We ran r²SCAN with HSE06 band edges on substitutional Ho on the Sr site (Ho_Sr) in TiMg3SrN4 (I41/a) (remark: further charges may be stable; 4f levels left out) and found that its (+1/0) CTL above the VBM is 3.01 eV and its (+1/0) CTL below the CBM is 0.58 eV.

When a Se-on-In antisite (Se_In) in β-NaFeO2-type lithium indium diselenide is calculated with HSE06, the (+1/0) CTL above the VBM is 1.10 eV, the (+1/0) CTL below the CBM is 1.55 eV, the (0/-1) CTL above the VBM is 1.43 eV and the (0/-1) CTL below the CBM is 1.22 eV.

When Ge on B's site in KBH4 (P42/nmc) is calculated with HSE06 (remark: further charges may be stable), the (+1/-1) CTL above the VBM is 5.23 eV and the (+1/-1) CTL below the CBM is 2.17 eV.

When substitutional Al on the Ti site (Al_Ti) in ordered Hf0.875Ti0.125O2 (P1) is calculated with r²SCAN with HSE06 band edges, the (0/-1) CTL above the VBM is 1.03 eV and the (0/-1) CTL below the CBM is 3.72 eV.

When substitutional C on the Sb site (C_Sb) in Ga4GeSb2Te (I-42m) is calculated with DD-RSH-CAM, the (0/-1) CTL above the VBM is 0.01 eV and the (0/-1) CTL below the CBM is 0.91 eV.

When W vacancy in I-Cu2WS4 (I-42m) is calculated with r²SCAN+rVV10 with HSE06 band edges (remark: further charges may be stable), the (0/-1) CTL above the VBM is 1.58 eV, the (0/-1) CTL below the CBM is 0.75 eV, the (-1/-2) CTL above the VBM is 2.26 eV and the (-1/-2) CTL below the CBM is 0.07 eV.

When interstitial Ni (Ni_i) in α-alumina is calculated with r²SCAN with HSE06 band edges, the (+4/+3) CTL above the VBM is 0.49 eV, the (+4/+3) CTL below the CBM is 7.61 eV, the (+3/+2) CTL above the VBM is 0.99 eV, the (+3/+2) CTL below the CBM is 7.10 eV, the (+2/+1) CTL above the VBM is 4.65 eV and the (+2/+1) CTL below the CBM is 3.44 eV.

We ran HSE06 on Cl on S's site in galena (PbS) (Fm-3m) (remark: further charges may be stable) and found that its (+1/0) CTL above the VBM is 0.81 eV and its (+1/0) CTL below the CBM is 0.00 eV.

When substitutional O on the N site paired with an Al vacancy (O_N–V_Al) in 2H-aluminum nitride is calculated with r²SCAN, the (+1/0) CTL above the VBM is 0.51 eV, the (0/-1) CTL above the VBM is 1.49 eV and the (-1/-2) CTL above the VBM is 1.94 eV.

We ran r²SCAN with HSE06 band edges on interstitial H (H_i) in ordered Ba1.5Sr0.5ZnWO6 (R3m) (remark: further charges may be stable) and found that its (+1/0) CTL above the VBM is 3.66 eV and its (+1/0) CTL below the CBM is 0.82 eV.

When an Al-on-Y antisite (Al_Y) in yttrium orthoaluminate perovskite is calculated with r²SCAN with HSE06 band edges, the (+1/0) CTL above the VBM is 1.18 eV, the (+1/0) CTL below the CBM is 6.18 eV, the (0/-1) CTL above the VBM is 6.16 eV, the (0/-1) CTL below the CBM is 1.20 eV, the (-1/-2) CTL above the VBM is 6.30 eV and the (-1/-2) CTL below the CBM is 1.06 eV.

When a Si vacancy (V_Si) in 3C-silicon carbide (F-43m) is calculated with r²SCAN (remark: v_Si can rearrange into a lower defect), the (0/-1) CTL above the VBM is 0.99 eV.